First-principles data

SnTeS4, Ta_Sn in a sheet, on 1 of 12 sublattice sites
functional: r²SCAN+rVV10
total spin magnetic moment of the cell: 1 Bohr magnetons
maximum spin magnetic moment on a single atom: 0.300 Bohr magnetons

CdZrF6 [Fm-3m], neutral Zr vacancy, 32-atom cell
functional: DFT (PBEsol)
total spin magnetic moment of the cell: 4 Bohr magnetons
maximum spin magnetic moment on a single atom: 0.445 Bohr magnetons

wolframite-type InTaO4, La_Ta, on 1 of 4 sublattice sites
functional: r2SCAN meta-GGA
total spin magnetic moment of the cell: 2 Bohr magnetons
maximum spin magnetic moment on a single atom: 0.372 Bohr magnetons

triclinic Ba2LaRuO6 [P-1, No. 2], V_O⁰ (site 2 of 3), 30-atom supercell
functional: r2SCAN meta-GGA
remark: not the ground state
total spin magnetic moment of the cell: 7 Bohr magnetons
maximum spin magnetic moment on a single atom: 1.553 Bohr magnetons

monoclinic Li3LuBr6 [C2, No. 5], V_Br⁰ (site 2 of 3), 30-atom supercell
functional: optB88-vdW
total spin magnetic moment of the cell: 1.002 Bohr magnetons
maximum spin magnetic moment on a single atom: 0.200 Bohr magnetons

cotunnite HfO2 [Pnma, No. 62], In_Hf, on 1 of 8 sublattice sites
functional: DFT (PBEsol)
remark: doubtful
total spin magnetic moment of the cell: 0.475 Bohr magnetons
maximum spin magnetic moment on a single atom: 0.045 Bohr magnetons

tetragonal SrCu2O2 [I4_1/amd, No. 141], Rh_Cu, on 1 of 12 sublattice sites
functional: TM
remark: doubtful
total spin magnetic moment of the cell: 1.999 Bohr magnetons
maximum spin magnetic moment on a single atom: 1.092 Bohr magnetons

orthorhombic Ta2O5 [Cmmm, No. 65], H_O (site 3 of 3), 10% H doping
functional: r2SCAN meta-GGA
total spin magnetic moment of the cell: 0.920 Bohr magnetons
maximum spin magnetic moment on a single atom: 0.175 Bohr magnetons

monoclinic Ga6AlN7 [Cm, No. 8], V_Ga⁰ (site 3 of 6), 28-atom supercell
functional: DFT (PBEsol)
total spin magnetic moment of the cell: 3 Bohr magnetons
maximum spin magnetic moment on a single atom: 0.506 Bohr magnetons

monoclinic MgGeNb2O8 [Cm, No. 8], V_Nb⁰ (site 1 of 2), 36-atom supercell
functional: r2SCAN meta-GGA
total spin magnetic moment of the cell: 5 Bohr magnetons
maximum spin magnetic moment on a single atom: 1.072 Bohr magnetons

cubic CuBC4N4 [P-43m, No. 215], Se_N, on 1 of 16 sublattice sites
functional: DFT-LDA
total spin magnetic moment of the cell: 1 Bohr magnetons
maximum spin magnetic moment on a single atom: 0.318 Bohr magnetons

InSb, Pd_In, on 1 of 16 sublattice sites
functional: sX-LDA
remark: doubtful
total spin magnetic moment of the cell: 1 Bohr magnetons
maximum spin magnetic moment on a single atom: 0.143 Bohr magnetons

chalcopyrite GaAlAs2 [I-42d], neutral Ga-on-As antisite, 40-atom cell
functional: DFT (PBEsol)
remark: doubtful
total spin magnetic moment of the cell: 0.142 Bohr magnetons
maximum spin magnetic moment on a single atom: 0.018 Bohr magnetons

Ruddlesden-Popper Ba2SnO4 [I4/mmm], Cu substituting for Sn, 1 in 5
functional: r2SCAN meta-GGA
total spin magnetic moment of the cell: 1 Bohr magnetons
maximum spin magnetic moment on a single atom: 0.481 Bohr magnetons

B2 Bi1 F1 O4 [P3_2], Zn on the B site (next to 1 F and 3 O), site fraction 1/6
functional: DFT (PBEsol)
total spin magnetic moment of the cell: 1 Bohr magnetons
maximum spin magnetic moment on a single atom: 0.278 Bohr magnetons

alpha-Sr2VO4 [I4/mmm], Y substituting for Sr, 1 in 10
functional: HSE06 hybrid DFT
total spin magnetic moment of the cell: 6 Bohr magnetons
maximum spin magnetic moment on a single atom: 1.447 Bohr magnetons

ilmenite-type CuVO3 [R-3, No. 148], Fe_V, on 1 of 8 sublattice sites
functional: r²SCAN+rVV10
total spin magnetic moment of the cell: 3 Bohr magnetons
maximum spin magnetic moment on a single atom: 3.810 Bohr magnetons

tetragonal NbVO5 [P4/nmm, No. 129], neutral vanadium self-interstitial, 28-atom supercell
functional: r2SCAN meta-GGA
total spin magnetic moment of the cell: 4.999 Bohr magnetons
maximum spin magnetic moment on a single atom: 2.076 Bohr magnetons

15R-SiC [R3m, No. 160], W_Si (site 4 of 5), on 1 of 35 sublattice sites
functional: r2SCAN meta-GGA
total spin magnetic moment of the cell: 2 Bohr magnetons

Mg3Cd3S4Te2 [P3m1], Bi substituting for Te (next to 1 Cd and 3 Mg), 1 in 8
functional: TPSS
remark: doubtful: the moment doesn't fit the electron count, so bands are partly filled on this k-mesh
total spin magnetic moment of the cell: 0.559 Bohr magnetons
maximum spin magnetic moment on a single atom: 0.200 Bohr magnetons

rhombohedral Rb4PbBr6 [R-3c, No. 167], V_Br⁰, 44-atom supercell
functional: r²SCAN+rVV10
total spin magnetic moment of the cell: 1 Bohr magnetons
maximum spin magnetic moment on a single atom: 0.351 Bohr magnetons

tetragonal CaPdF4 [I4/mcm, No. 140], Bi_Ca, on 1 of 4 sublattice sites
functional: mBEEF
total spin magnetic moment of the cell: 1 Bohr magnetons
maximum spin magnetic moment on a single atom: 0.276 Bohr magnetons

trigonal BaOsTeO6 [P312, No. 149], Ne_i⁰, 27-atom supercell
functional: PBEsol+SOC
remark: doubtful: the moment doesn't fit the electron count, so bands are partly filled on this k-mesh
total spin magnetic moment of the cell: 5.484 Bohr magnetons
maximum spin magnetic moment on a single atom: 1.350 Bohr magnetons
magnitude of the largest atomic orbital magnetic moment: 0.022 Bohr magnetons

rhombohedral Ba4PtO6 [R-3c, No. 167], Ba_i⁰, 44-atom supercell
functional: r²SCAN+D3(BJ)
total spin magnetic moment of the cell: 2 Bohr magnetons
maximum spin magnetic moment on a single atom: 0.460 Bohr magnetons

hexagonal Ca2AgZn2P3 [P6_3/mmc, No. 194], V_Ag⁰, 48-atom supercell
functional: DFT (PBEsol)
remark: doubtful
total spin magnetic moment of the cell: 0.242 Bohr magnetons
maximum spin magnetic moment on a single atom: 0.035 Bohr magnetons

rhombohedral KCaBr3 [R-3, No. 148], V_Ca⁰, 30-atom supercell
functional: DFT (PBEsol)
total spin magnetic moment of the cell: 1.999 Bohr magnetons
maximum spin magnetic moment on a single atom: 0.243 Bohr magnetons

orthorhombic GaAl7N8 [Fmm2, No. 42], V_N⁰ (site 2 of 5), 64-atom supercell
functional: r2SCAN meta-GGA
total spin magnetic moment of the cell: 1 Bohr magnetons
maximum spin magnetic moment on a single atom: 0.087 Bohr magnetons

BiBr [P-1], Pb substituting for Bi (site 1 of 4), 1 in 16
functional: rVV10
total spin magnetic moment of the cell: 1 Bohr magnetons
maximum spin magnetic moment on a single atom: 0.253 Bohr magnetons

monoclinic UTi2O6 [C2/m, No. 12], Bi_Ti, on 1 of 8 sublattice sites
functional: r2SCAN meta-GGA
total spin magnetic moment of the cell: 7 Bohr magnetons
maximum spin magnetic moment on a single atom: 1.619 Bohr magnetons

Ga4Al4NP7 [P1], Pb substituting for Ga (site 3 of 4), 1 in 8
functional: TM
remark: doubtful: the moment doesn't fit the electron count, so bands are partly filled on this k-mesh
total spin magnetic moment of the cell: 0.556 Bohr magnetons
maximum spin magnetic moment on a single atom: 0.100 Bohr magnetons

B-Nb2O5 [C2/c], Pb substituting for Nb, 1 in 8
functional: r2SCAN meta-GGA
total spin magnetic moment of the cell: 1 Bohr magnetons
maximum spin magnetic moment on a single atom: 0.532 Bohr magnetons

trigonal TiCoGe [P31m, No. 157], Ru_Ge (next to 3 Co and 6 Ti), on 1 of 9 sublattice sites
functional: r2SCAN meta-GGA
remark: doubtful: the cells may be in different spin or electronic states, so their differences needn't come from the stated change
total spin magnetic moment of the cell: 10.14 Bohr magnetons
maximum spin magnetic moment on a single atom: 1.593 Bohr magnetons